First-principles data

tetragonal LiCu2VSe4 (#111)
functional: r²SCAN+SOC
remark: doubtful
harmonic average of the effective mass of holes over crystal directions: 0.718 m_0

K2PdF3Br (Amm2)
functional: OFR2
remark: doubtful
harmonic average of the effective mass of holes over crystal directions: 1.675 m_0

rhombohedral B4PAsSb2 (#160)
functional: PBEsol
harmonic average of the effective mass of holes over crystal directions: 0.236 m_0
G_Hill: 104.9 GPa
Hill-averaged Young's modulus: 245.3 GPa
elastic stiffness c11: 269.7 GPa
elastic stiffness c12: 53.33 GPa

tetragonal B2CTe (#122)
functional: r2SCAN
harmonic average of the effective mass of holes over crystal directions: 0.372 m_0
G_Hill: 149.8 GPa
Hill-averaged Young's modulus: 347.3 GPa
elastic stiffness c11: 350.1 GPa
elastic stiffness c12: 54.20 GPa